Simulation summary

bare TiN(100), surface N atom (bonded to 5 Ti, and to Ta of the adsorbate; level with the adsorbate-free surface's top heavy atom) beside the adsorbed product of the step TaCl5 → TaCl4* + Cl*, coverage 0.86 per nm² by r²SCAN+rVV10 (remark: the product may have lower forms) -> shortest N–Ti bond length 2.01 Å, max. N-Ti bond distance 2.20 Å, N–Ta bond length to the adsorbate 1.98 Å